First-principles data

With MACE-MPA-0 (machine-learned potential), we obtain for Bi$_2$NiZn (#164) an average volume per atom of 22.4 Å^3/atom.
Calculations on MoO$_{12}$W$_3$ (#75) (+2% uniaxial strain along [001]) with SevenNet-0 (machine-learned potential) yield an average volume per atom of 14.5 Å^3/atom.
Calculations on AlN$_2$Sc (#166) with MACE-MPA-0+D3(BJ) (machine-learned potential) yield an average volume per atom of 9.7 Å^3/atom.
With GGA-PBE, we obtain for Ga3PAs2 (P3m1) (at 2 GPa) an average volume per atom of 22.1 Å^3/atom.
Calculations on Bi$_2$O$_8$WZr (#5) (+2.4% biaxial strain in the (010) plane) with GGA-PBEsol yield an average volume per atom of 13.6 Å^3/atom.
With PET-MAD-S 1.6 (machine-learned potential), we obtain for In4GaAlP6 (Pm, No. 6) (uniaxial strain ∥ [100]: +3%) an average volume per atom of 24.2 Å^3/atom.
With PET-OMAD-S (machine-learned potential), we obtain for Si$_4$Ti$_3$Zr (#6) (+1% biaxial strain in the (100) plane) an average volume per atom of 15.5 Å^3/atom.
With PBE+D3(BJ), we obtain for S$_4$SnV (#10) (-0.8% uniaxial strain along [001]) an average volume per atom of 19.4 Å^3/atom.